* RhPtGa₂ [P2₁]: DFT-r2SCAN total magnetic moment per atom 0.00 μ_B/atom
* EuTe2 [P4/nmm]: r2SCAN+rVV10 (remark: the magnetic order is undecided) total magnetic moment per atom 2.15 μ_B/atom
* SrBi2S4 [R-3m]: DFT-r2SCAN total magnetic moment per atom 0.00 μ_B/atom
* cadmium gallium telluride [I4̄2m]: r2SCAN+rVV10 total magnetic moment per atom 0.00 μ_B/atom
* Na2FeAgAs2 [P-4m2]: DFT-r2SCAN total magnetic moment per atom 0.00 μ_B/atom
* Pb3Ti2O7 [Imm2]: r2SCAN+rVV10 total magnetic moment per atom 0.00 μ_B/atom
* Ba₂Sr₂SnTe₅ [Imm2]: r2SCAN+rVV10 total magnetic moment per atom 0.00 μ_B/atom
* Ca₃H₄(CN₂) [R3̄m]: r2SCAN+rVV10 total magnetic moment per atom 0.00 μ_B/atom
* NaTlTeO3 [Iba2]: r2SCAN+rVV10 total magnetic moment per atom 0.00 μ_B/atom
* Fr₂NaSbI₆ [I4/m]: r2SCAN+rVV10 total magnetic moment per atom 0.00 μ_B/atom
* GeP₄Br₄ [F4̄3m]: r2SCAN+rVV10 total magnetic moment per atom 0.00 μ_B/atom
* Pt₃Ga [I4/mcm]: DFT-r2SCAN total magnetic moment per atom 0.00 μ_B/atom
* tin(II) oxide [P2₁/c]: optB86b-vdW total magnetic moment per atom 0.00 μ_B/atom
* K₂PdSeS [C2/m]: r2SCAN+rVV10 total magnetic moment per atom 0.00 μ_B/atom
* Cs₂SrH₂F₂ [I4/mmm]: DFT-r2SCAN total magnetic moment per atom 0.00 μ_B/atom
* LiMgH₃ [Pna2₁]: DFT-r2SCAN total magnetic moment per atom 0.00 μ_B/atom
* Sc4Ge3 [I-43d]: DFT-r2SCAN total magnetic moment per atom 0.00 μ_B/atom
* Ni₅GaAs [P4/mmm]: DFT-r2SCAN total magnetic moment per atom 0.00 μ_B/atom
* K3Ba3AsP2 [Cmcm]: r2SCAN+rVV10 total magnetic moment per atom 0.00 μ_B/atom
* ThAlSi [P6̄m2]: DFT-PBEsol total magnetic moment per atom 0.00 μ_B/atom
* Pd₅InSi [P4/mmm]: DFT-r2SCAN total magnetic moment per atom 0.00 μ_B/atom
* Sr2BeMoN4 [I-4]: DFT-PBE total magnetic moment per atom 0.00 μ_B/atom
* RhIrSn₂ [P3̄m1]: DFT-r2SCAN total magnetic moment per atom 0.00 μ_B/atom
* Ti₅CoGa₄ [P4/mmm]: DFT-r2SCAN total magnetic moment per atom 0.10 μ_B/atom
* SrCaRh2Si4 [Amm2]: DFT-r2SCAN total magnetic moment per atom 0.00 μ_B/atom
* Li2WO4 [Pnma]: DFT-r2SCAN total magnetic moment per atom 0.00 μ_B/atom
* Na2TiMoO6 [R3]: DFT-r2SCAN total magnetic moment per atom 0.00 μ_B/atom
* Y₅Ge₃ [P6₃/mcm]: DFT-PBEsol total magnetic moment per atom 0.00 μ_B/atom
* Sc₂RhZn₃ [R3̄m]: DFT-r2SCAN total magnetic moment per atom 0.00 μ_B/atom
* Ni₃FeO₄ [Fmmm]: r2SCAN+U total magnetic moment per atom 0.00 μ_B/atom
* Ag3O2 [Immm]: DFT-PBEsol total magnetic moment per atom 0.00 μ_B/atom
* Mo₃Be [Pm3̄n]: DFT-PBE total magnetic moment per atom 0.00 μ_B/atom